Calculated properties

At the BEEF-vdW on rescaled rev-vdW-DF2 geometries level, a single Zr dopant replacing a host atom 4.3 Å under the Rh(111) surface (remark: the same calculation in rev-vdW-DF2 missed its lab check on pure metals) shows a substitution energy (Zr taken from solid Zr, Rh returned to solid Rh) of -2.19 eV. At the r2SCAN + Boltzmann transport with electron-phonon scattering level, Heusler Ni2HfAl (space group Fm-3m) (remark: this method missed its lab check) shows a phonon-limited resistivity at 295 K of 38.4 μΩ cm and an electron mean free path at 295 K, as ρλ over the phonon-limited resistivity of 2.46 nm. At the r2SCAN+rVV10 level, isolated Cr adatom on an unsupported hBN monolayer (remark: not checked against measurements) shows a formation energy when neutral (from bcc Cr) of 3.49 eV. At the r2SCAN+rVV10 level, the reaction Ru(dmbd)(CO)3 → Ru(dmbd)(CO)2* + CO* (dissociative adsorption; dmbd = 2,3-dimethylbutadiene) on adsorbate-free TiN(100) (1.16 nm² cell) (remark: this method missed its lab check on barriers) shows an activation barrier (from the adsorbed state) of 0.79 eV, a transition-state energy (relative to the separated reactants) of -1.00 eV and an overall barrier (largest rise from any state to a later one) of 0.79 eV. According to HISS, phosphorus incorporated on the nitrogen sublattice in GaN (net spin 1 μB at charge +1 and 0 μB at charge 0) (remark: such values missed their lab check) has an emission width at 0 K (electron capture at charge +1) of 0.43 eV. According to r2SCAN-D4//ωB97X-D3(BJ), the gas-phase dissociation Hf(vinyl)Cl3 → HfCl3 + C2H3 (remark: not checked against measurements) has a bond dissociation energy at 0 K of 3.53 eV. At the scalar-relativistic r2SCAN level, the As + Ta system (two neutral atoms in free space) (lowest electronic state found) shows a highest occupied orbital energy (0.35 Å apart) of -5.64 eV, a highest occupied orbital energy (0.4 Å apart) of -5.08 eV, a highest occupied orbital energy (0.45 Å apart) of -4.95 eV, a highest occupied orbital energy (0.5 Å apart) of -4.94 eV, a highest occupied orbital energy (0.6 Å apart) of -5.85 eV and a highest occupied orbital energy (0.7 Å apart) of -5.37 eV. According to r2SCAN+rVV10//rev-vdW-DF2, AlBr2Cl* → AlBr2* + Cl* on Al/Sc-terminated Al3Sc(111) (remark: the same calculation in rev-vdW-DF2 missed its lab check) has an activation barrier from the adsorbed reactant of 0.25 eV and an energy of the transition state relative to the gas-phase reactant of -1.79 eV. At the transition-state theory on r2SCAN+rVV10 level, the reaction [C5HF6O2]* + MoO2Cl2 → Cl* + [C5HF6O2]MoO2Cl at a full inhibitor layer of hexafluoroacetylacetone (enol) (bound by Hhfac + OH* → C5HO2F6* + H2O; 2.7 per nm²), less one molecule per cell, on amorphous Al2O3 with 7.2×10¹⁴ OH/cm² (1.11 nm² cell, gas at 10 Pa) (remark: not checked against measurements; from a constrained structure, not a true saddle; one patch of a glass that a learned potential made; the constraint may raise the top; the products lie above the transition state; the slab has a lower form; with estimated vibrations) shows a log10 of the prefactor of the reaction from the adsorbed state in s⁻¹ (400 °C) of 13.2 and a log10 of the rate constant of the reaction from the adsorbed state in s⁻¹ (400 °C) of 3.2. At the PBE0-D3(BJ)//ωB97X-D3(BJ) level, the gas-phase dissociative electron attachment e⁻ + WH5 → WH4⁻ + H (remark: not checked against measurements) shows a thermochemical threshold energy at 0 K of 1.32 eV. According to LDA on r2SCAN+rVV10 geometries, paired La_Hf and V_O at the 180° DW on (100) in o-Hf0.5Zr0.5O2 (Pca2_1) (with the tetragonal pattern kept and the polar layers in register, cations ordered in planes that alternate along c, charge +1, defect at (0, 0, 0) and (0.25, -0.25, -0.25) of the non-polar parent's cell, 3-fold O site, one defect per 51 Å² of wall) (remark: not checked against measurements; the wall slides freely from some places; the fixed cell favours places midway through a step; the wall is held partway through a step, so it depends on the defects' spacing; uncorrected for its images' field, which can attract the wall) has a binding energy to the wall (positive if they attract) of 0.370 eV. At the RPBE//r2SCAN+rVV10 level, the reaction HF(g) → F(surface) + 1/2 H2(g) on bare Mo(110) following fluorine adsorption, 4.8 × 10¹⁴ cm⁻² F added (0.84 nm² cell) (remark: r2SCAN+rVV10 missed its lab check) shows a mean reaction energy (from zero up to this coverage) of -0.98 eV. At the HSE06 on r2SCAN geometries level, an O atom (bonded to 1 In, 1 Ga and 1 Zn; 2.80 Å from the defect) at interstitial H (charge -1; as a hydroxyl; nearest metals Zn at 2.3 Å, Ga at 2.5 Å, In at 2.7 Å, In at 2.7 Å and In at 2.7 Å) in a-InGaZnO (In:Ga:Zn = 3:2:1) (remark: such values missed their lab check; a learned potential made the glass; it may ionize in a larger cell; metals trap two of the electrons, and in HSE06 such forms are almost never as stable as charge +1; includes a lasting rearrangement of the glass) shows a quadrupole coupling C_Q of ¹⁷O of 4.77 MHz. At the PBE0-D3(BJ)//ωB97M-V level, the gas-phase reaction Pd(hfac)2 + H2 → PdH(hfac) + Hhfac (hfac: hexafluoroacetylacetonato) (remark: not checked against measurements; the saddle lies below the separated products; oxidative addition wasn't searched) shows an activation enthalpy at 298 K (one step, from separated reactants) of 82.8 kJ/mol. At the r2SCAN+rVV10 level, the reaction Zn(CH3)2(g) + H* → ZnCH3* + CH4(g) (exchange with a surface group; the molecule's C atom bonds to the surface group's H atom, and the rest of the molecule stays on the surface) at a surface P atom on H-covered InP(001)-2×2 (one H on each dimer, 1.39 nm² cell) (remark: not checked against measurements) shows an activation barrier (from the adsorbed state) of 1.06 eV, a transition-state energy (relative to the separated reactants) of 0.43 eV, a reverse barrier (from the adsorbed products) of 1.84 eV and an overall barrier (largest rise from any state to a later one, desorption included) of 1.06 eV. At the ωB97M-V/SMD//B3LYP-D4 with no outer waters level, the aqueous-phase reaction [Pb(NH2OH)(H2O)5]²⁺ + NH2OH → [Pb(NH2OH)2(H2O)3]²⁺ + 2 H2O (ligand, in any protonation state: hydroxylamine) (remark: this method missed its lab check; the method's mean absolute error on like measurements is 8.1 log units) shows a log10 of the binding constant at 25 °C of 3.0 and a standard Gibbs energy of reaction at 25 °C of -16.9 kJ/mol. According to PBEsol + Boltzmann transport, D019 MoRh3 (space group P63/mmc) (remark: the same calculation in r2SCAN missed its lab check) has an electron mean free path at 295 K, as ρλ over the phonon-limited resistivity (along a) of 5.49 nm, an electron mean free path at 295 K, as ρλ over the phonon-limited resistivity (along c) of 4.51 nm, a current-weighted electron mean free path at 295 K (along a) of 7.22 nm and a current-weighted electron mean free path at 295 K (along c) of 6.15 nm. According to PBEsol, (Y, Ta) co-doped rutile TiO2 with 1 Y and 1 Ta on Ti sites in 8 formula units (lowest arrangement found, stress-free, space group Cm, the ideal rutile cell's axes a ≤ b, single domain at 0 K and fixed strain) (remark: the same calculation in r2SCAN+rVV10 missed its lab check; a very soft mode makes the permittivity uncertain along one axis; the cell is polar, so this may be a frozen ferroelectric's response; undoped rutile TiO2 comes out much too soft) has a lowest principal static permittivity of 85.0, a middle principal static permittivity of 104 and a highest principal static permittivity of 385. At the a mean-field microkinetic model on optB88-vdW//rev-vdW-DF2 (worse than guessing on published processes) level, thermal ALD of ruthenium films on Ru(0001) from Ru(CO)5, with O3 as the second reactant (doses: 10 Pa for 2 s then 100 Pa for 10 s, with 5 s purges) (remark: this model missed its lab check; the model has no sink for the precursor's carbon, so any that stays limits growth) shows a lowest temperature of the ALD window (scanned from 50 to 400 °C) of 50 °C. At the r2SCAN-D4//PBE0-D3(BJ) level, the gas-phase reaction CoCp(CO)2 + H2O → Co(OH)(CO)2 + CpH (remark: not checked against measurements; a ground state's spin is unsure) shows a reaction enthalpy at 298 K of 183.0 kJ/mol. At the r2SCAN+rVV10 level, RuCpEt(CO)2 adsorbed on bare Co(0001) (coverage 0.68 per nm², intact) (remark: this method missed its lab check; the program warned about an electronic state) shows an adsorption energy (negative if bound) of -2.31 eV. At the r2SCAN level, an O atom (bonded to 3 Ga; 2.48 Å from the defect) at interstitial H (charge -1; as H on metal; nearest metals Zn at 1.6 Å, Ga at 2.0 Å, Zn at 2.2 Å, Zn at 2.8 Å and Ga at 2.9 Å) in amorphous InGaZnO4 (cooled at 3 K/ps) (remark: such values missed their lab check; a learned potential made the glass; usually not the lowest form at this charge) shows a quadrupole coupling C_Q of ¹⁷O of 6.27 MHz and a field-gradient asymmetry η of 0.52. According to HSE06 on r2SCAN+rVV10 geometries, TiO2 (structure type α-PbO2) with Sn-for-Ti substitution at a level of 5 Sn per 8 f.u. (one quasi-random cell, stress-free, space group P1) (remark: not checked against measurements; the α-PbO2-type cell's phonons weren't tested) has a computed band gap of 4.44 eV. At the r2SCAN-D4//PBE0-D3(BJ) level, gaseous CoCl2(PMe3) (remark: a ground state's spin is unsure) shows an energy of the broken-symmetry doublet relative to the quartet of 10.0 kJ/mol. At the scalar-relativistic r2SCAN level, an isolated pair of neutral Ge and Cd atoms (lowest electronic state found, relative to the separate atoms) (remark: not checked against measurements) shows an interaction energy (2.4 Å apart) of -0.801 eV. According to r2SCAN, Ir (space group Fm-3m) (in shear on (111) along [11-2], other stresses relaxed) has a volume change (at 1.4% shear strain) of 0.0 %, a volume change (at 3.5% shear strain) of 0.1 %, a volume change (at 7% shear strain) of 0.3 % and a volume change (at 10.5% shear strain) of 0.6 %. At the r2SCAN + SOC level, Sr3Au2 (space group R-3) (r2SCAN structure) shows a mean Fermi velocity of 2.85 ×10⁵ m/s. At the HSE06 level, Ni on Pt's site in free-standing monolayer 1T-PtS2 (remark: a hybrid suits the metal reservoir poorly; a lower bound, as the guest's own compounds aren't counted; not checked against measurements) shows a formation energy when neutral (Pt-rich, with Ni from fcc Ni) of 0.90 eV and a formation energy when neutral (S-rich, with Ni from fcc Ni) of -0.54 eV. According to PBE0-D3(BJ), gaseous SnMe3(SH) has a Sn-C distance (centre to ligand) of 2.139 Å, a Sn-S distance (centre to ligand) of 2.427 Å, an intrinsic atomic orbital charge on the central Sn of 1.15 e and a Bader charge on the central Sn of 1.61 e. According to PBE0-D3(BJ), gaseous Ta(NEt)Cl3 has a dipole moment of 2.01 D, a HOMO energy of -7.92 eV, a computed HOMO-LUMO gap of 5.84 eV, a zero-point energy of 196.4 kJ/mol, a standard entropy at 298 K of 445 J/(mol K) and a harmonic wavenumber of the strongest infrared band of 403 cm-1. At the r2SCAN on HSE06 geometries level, As on O's site in β-Ga2O3 (space group C2/m) (charge 0, spin 1/2, on the O site with 3 Ga at a mean 1.91 Å, about Cs symmetry, nucleus: Ga with 3 O at 1.83 to 1.84 Å and 1 As at 2.26 Å, 2.26 Å from the atom with the most spin) (remark: this charge is never the stable one) shows a quadrupole coupling eQVzz/h of ⁶⁹Ga of -5.61 MHz and a net spin on the atom (in its Voronoi cell) of 0.008 electrons. According to HSE06, a silicon vacancy close to the Si(110)/SiO2 interface (1.0 Å into the Si from interface 1, at a site bonded to 1 O + 3 Si, Fermi level at the VBM of Si, against Si) (remark: one site in one model; includes a wider rearrangement of the stack; not converged with the cell's size; not checked against measurements) has a formation energy (charge +2) of 2.06 eV.